Calculated properties

Formula, Space group, Method, Result
BaCaCr2O8, P-3m1, r2SCAN shifted to the HSE06 gap, n_o(589 nm) 1.97; RI at 589 nm (along c) 1.96
Cs3Ag2ScCl8, No. 164, r2SCAN+rVV10 shifted to the HSE06 gap, n_o(589 nm) 1.74; RI at 589 nm (along c) 1.80
Rb4La3SbS8, No. 166, r2SCAN+rVV10 shifted to the HSE06 gap, n_o(589 nm) 2.59; RI at 589 nm (along c) 2.34
Cs3NdPm2S6, No. 12, r2SCAN+rVV10 shifted to the HSE06 gap, refractive index at 589 nm normal to the ab plane 2.23; b-axis refractive index at 589 nm 2.32; refractive index along the a axis at 589 nm 2.32
SnSbS2Br, No. 11, r2SCAN+rVV10 shifted to the HSE06 gap, "refractive index at 589 nm in a direction 28° from the a axis 2.92; b-axis refractive index at 589 nm 3.03; n (λ = 589 nm, E at 14° to c) 3.08"
K3ReS4, Cmc21, r2SCAN+rVV10 shifted to the HSE06 gap, refractive index along the a axis at 589 nm 1.40; b-axis refractive index at 589 nm 1.48; RI at 589 nm (along c) 1.52
ZnAl2SiO6, C2/c, r2SCAN shifted to the HSE06 gap, "n (λ = 589 nm, E at 41° to c) 1.51; b-axis refractive index at 589 nm 1.52; refractive index at 589 nm in a direction 11° from the a axis 1.56"
Na2AmO2(BO3), No. 63, r2SCAN shifted to the HSE06 gap, refractive index along the a axis at 589 nm 2.04; b-axis refractive index at 589 nm 1.86; RI at 589 nm (along c) 1.79